First-principles data

With WC, we obtain for a nanosheet of LuNbSe6 a density of states within about 0.2 eV of the Fermi energy of 0.247 states/eV per atom.

With PET-OMat-S (machine-learned potential), we obtain for Cd3ZnS4 (P-43m) (+0.5% biaxial strain in the (001) plane) a strain energy of 0.227 meV atom⁻¹ and a half-trace of the in-plane stress tensor (compression negative) of 0.293 GPa.

With GGA-PBEsol, we obtain for MgHf2O5 (Cmcm) a ΔH_f of -3.43 eV per atom.

Calculations on Co3Ni3Cd2N2 (Pmmm) (+3% uniaxial strain along [100]) with r²SCAN yield a magnetization M of 0.49 μB per atom.